transition-state theory on ωB97M-V//PBE0-D3(BJ) predicts that the gas-phase reaction Nb(NtBu)(NEt2)3 + H2O → Nb(NtBu)(NEt2)2(OH) + HNEt2 (remark: not checked against measurements; the reactants first form a complex; the barrier from the reactants' complex may be much higher) has a log10 of the pseudo-first-order rate coefficient (s⁻¹) at 200 °C under 100 Pa of the co-reactant of 1.7, a log10 of the pseudo-first-order rate coefficient (s⁻¹) at 300 °C under 100 Pa of the co-reactant of 1.7 and a log10 of the pseudo-first-order rate coefficient (s⁻¹) at 400 °C under 100 Pa of the co-reactant of 1.7.

PBEsol (partly with r2SCAN force constants) + T-matrix and Boltzmann transport predicts that interstitial O in wurtzite aluminium nitride [No. 186] (charge state -2, free-carrier scattering neglected, defect concentration 1 × 10²⁰ cm⁻³, directionally averaged) (remark: the same calculation in r2SCAN missed its lab check on dopants that give free carriers; the defect's scattering is probably a little low) has a lattice thermal conductivity at 300 K with a boundary scattering length of 20 nm of 24.6 W/(m·K), a lattice thermal conductivity at 300 K with a boundary scattering length of 100 nm of 44.9 W/(m·K) and a lattice thermal conductivity at 300 K with a boundary scattering length of 1000 nm of 66.0 W/(m·K).